Si(110) surface with each topmost Si atom bonded to one H atom, etch step (*Si)(*SiH)SiCl2 → the surface without it + SiCl2(g) (SiCl2 leaving; once the site has reacted with 1 HCl), in-plane cell area of 1.25 nm² / transition-state theory on RPBE//r²SCAN+rVV10 (remark: r2SCAN+rVV10 missed its lab check on barriers) / common logarithm of the barrier-crossing rate coefficient in s⁻¹ at 25 °C: -1.0 / common logarithm of the barrier-crossing rate coefficient in s⁻¹ at 250 °C: 5.5 / common logarithm of the barrier-crossing rate coefficient in s⁻¹ at 600 °C: 8.9
a-InGaZnO4 model prepared by cooling at 270 K/ps, O atom (bonded to 2 Ga and 1 Zn at 1.88 to 2.09 Å), defect-free, melt-quenched sample 4 / LAK on r²SCAN geometries (remark: such values missed their lab check; a learned potential made the glass) / C_Q(¹⁷O): -3.69 MHz
the reaction Al(N(CH3)2)3Cl* → Al(N(CH3)2)2Cl* + N(CH3)2* on Al-terminated Al3Ti(110) / r²SCAN+rVV10//rev-vdW-DF2 (remark: this method puts whole depositions too far uphill) / surface reaction energy ΔE, each adsorbate in its own cell: -0.99 eV
(100) HfF4, reaction Hf(acac)2* + 2 F* → Hf vacancy + HfF2(acac)2(g) at a top Hf atom (originally bonded to 6 F), cell area 1.52 nm² / HSE06-D3(BJ)//r²SCAN+rVV10 (remark: not checked against measurements; a state may be metastable) / desorption energy of the etching product: 4.04 eV
L10 PdZn (#123) / r²SCAN (remark: not checked against measurements) / Pd s contribution to the projected density of states at the Fermi level: 20 % / Pd p-state weight in the summed PDOS at E_F: 15 % / Pd d-orbital share of the PDOS at E_F: 31 % / Zn s contribution to the projected density of states at the Fermi level: 14 % / Zn p-state weight in the summed PDOS at E_F: 18 % / Zn d-orbital share of the PDOS at E_F: 2 %
clean (110) surface of molybdenum, reaction [S]* + Mo(CO)6 → [S]Mo(CO)5* + CO at a full inhibitor layer of benzenethiol (bound by PhSH → C6H5* + S* + ½ H2; 2.0 per nm²), 10 Pa gas pressure, 1.54 nm² cell / transition-state theory on r²SCAN+rVV10 (remark: not checked against measurements; with estimated vibrations) / activation energy from the local Arrhenius slope for gaseous product desorption at 250 °C: 1.55 eV / log10 of the pre-exponential factor for product desorption in s⁻¹ at 250 °C: 19.0 / decadic logarithm of the rate constant for release of the gaseous product from the surface in s⁻¹ at 250 °C: 4.1
a-SiO2 terminated by OH at an areal density of 4.1 nm⁻², band of the bend of OH bonded to Si (mixed with the Si-O stretch of OH bonded to Si; the 3rd highest in wavenumber of 3 such; 2 modes per cell) at the reacting site after the step O-H* + SiMe3Cl → O-SiMe3* + HCl, simulation cell of 1.5 nm² / rev-vdW-DF2 (remark: such values missed their lab check in r2SCAN+rVV10; one small patch, and a learned potential made the glass; the product may have lower forms) / ω_harm (intensity-weighted mean): 896 cm⁻¹
Ru(0001)-(2×2) with 0.25 ML of O in hcp sites, C atom (bonded to 3 C, and to 2 Ru of the surface) of intact adsorbed benzaldehyde, areal coverage of 0.99 per square nanometer / RPBE ΔSCF on r²SCAN+rVV10 geometries (remark: its lab check passed, but had no case like this; a bond of the surface opens) / binding energy of the C 1s photoemission line (zero at the Fermi level, calibrated using one measured line): 284.37 eV
reaction Al(CH3CH(CH2)CH3)(EtCp)* → Al(EtCp)* + CH3CH(CH2)CH3* on Al/Co-terminated CoAl(110) / r²SCAN+rVV10//rev-vdW-DF2 (remark: this method puts whole depositions too far uphill; the program warned about an electronic state; the slab's lower magnetic state isn't used) / surface reaction energy ΔE, each adsorbate in its own cell: 0.21 eV
a-InGaZnO (In:Ga:Zn = 2:1:1), In atom (bonded to 6 O; 2.67 Å from the defect) at interstitial H (charge +1; as a hydroxyl; nearest metals Ga at 2.3 Å, Zn at 2.5 Å, In at 2.7 Å, Ga at 2.7 Å and Zn at 2.8 Å) / HSE06 on r²SCAN geometries (remark: such values missed their lab check, which had only other elements; a learned potential made the glass) / indium-115 quadrupolar coupling C_Q: -171 MHz
amorphous In-Ga-Zn oxide (In:Ga:Zn = 1:3:6), In atom (bonded to 5 O; to 6 O without the defect; 2.59 Å from the defect) at an O vacancy (charge +2; the missing O was bonded to 1 In, 2 Ga and 1 Zn; nearest metals Zn at 2.3 Å, In at 2.6 Å, Ga at 2.8 Å, Ga at 2.9 Å and Ga at 3.1 Å) / r²SCAN (remark: not checked against measurements; a learned potential made the glass; without the cell's charged background, about 0.2 eV higher per unit of positive charge; with the core hole its sign may differ) / initial-state In 1s core-level binding energy shift relative to the In average in the defect-free film: 0.40 eV / In 1s binding energy shift without final-state effects, relative to the same atom in the absence of the defect: 0.19 eV
elementary step CH3CHCH* → CH2CHCH* + H* at the N/Ti-terminated (100) surface of TiN / rev-vdW-DF2 / C-H bond length in the transition state (breaking bond): 1.62 Å / absolute value of the transition-state imaginary frequency, frozen slab: 629 cm⁻¹ / q_Bader(ads) at the TS: -0.59 e / zero-point vibrational energy correction to the forward reaction barrier: -0.14 eV